Ba$_2$Mg$_2$PBiO [Cm, no. 8] / r²SCAN / formation energy per atom -1.54 eV per atom